First-principles data

r2SCAN meta-GGA run on Sc3ZnGa2 in Cmcm, No. 63 finished: bulk modulus = 81 GPa
r2SCAN meta-GGA run on spinel CdSc2S4(311) surface finished: surface energy = 0.74 J/m²
r2SCAN meta-GGA run on Fe5Co(111) surface in Cmmm, No. 65 finished: surface energy = 2.76 J/m²
r2SCAN meta-GGA run on Cs2K7 in R-3m finished: energy of formation = 0.02 eV per atom
r²SCAN+rVV10 run on Ba2SnSb3 in Pnma, (201) surface finished: surface energy = 0.50 J/m²
r²SCAN+U run on Sr7Cu16ZnO24 in Cm, No. 8 finished: energy of formation = -1.49 eV per atom
r2SCAN meta-GGA run on HgNi3O6 in C2/m, No. 12 finished: bulk modulus = 85 GPa
r²SCAN+rVV10 run on In2GaSb3 in I-4m2, No. 119 finished: computed band gap = 0.07 eV
r2SCAN meta-GGA run on Ni2SbTe in P-6m2 finished: shear modulus = 47 GPa, Young's modulus = 124 GPa
r2SCAN meta-GGA run on K2ZnSb(SH)S3 in P-1, No. 2 finished: shear modulus = 13 GPa, Young's modulus = 32 GPa
r2SCAN meta-GGA run on Lu(SeO3)F in P21/m finished: net moment = 0.00 μB per atom
r2SCAN meta-GGA run on Cu2MgIn2S5 in Cm, No. 8 finished: bulk modulus = 70 GPa
r2SCAN meta-GGA run on Y36W5MoO72 in P-1, No. 2 finished: energy of formation = -3.62 eV per atom
r2SCAN meta-GGA run on La4Zn3O9 in P21/c, No. 14 finished: energy of formation = -2.86 eV per atom
r²SCAN+rVV10 run on CrNi5 in Cmmm (remark: the magnetic order is undecided) finished: net moment = 0.83 μB per atom
r2SCAN meta-GGA run on Pd2AgBi in Fm-3m finished: density = 12.02 g/cm³, energy above competing phases = 14 meV/atom, states at Fermi level = 0.34 per eV per atom
r2SCAN meta-GGA run on MgNiIn in P63/mmc, No. 194 finished: density = 6.53 g/cm³, energy above competing phases = 64 meV/atom, cohesive energy = 3.08 eV/atom, states at Fermi level = 0.37 per eV per atom
HSE06 hybrid DFT run on KMgP3O9 in P-6c2, No. 188 finished: computed band gap = 7.01 eV
r2SCAN meta-GGA run on Lu4Zr3O12 in P-1, (1-20) surface finished: surface energy = 1.15 J/m²
r2SCAN meta-GGA run on Sc3Ni2 in P4/mbm, (310) surface, no spin finished: surface energy = 1.41 J/m²
r2SCAN meta-GGA run on CuZr12Sn3O32 in I-43m, No. 217 finished: shear modulus = 47 GPa, Young's modulus = 131 GPa
RPBE run on CaIrZn3(100) surface in P4/nmm, No. 129 finished: adsorption energy of OH by RPBE = -0.85 eV, adsorption energy of Cl by RPBE = -1.56 eV, adsorption energy of Cl less that of OH by RPBE = -0.709 eV
r²SCAN+rVV10 run on Pb2Sn2SbP2 in R-3m, No. 166 finished: volume = 26.3 Å³ per atom
HSE06 hybrid DFT run on CsAlO2 in Fd-3m, No. 227 finished: computed band gap = 6.22 eV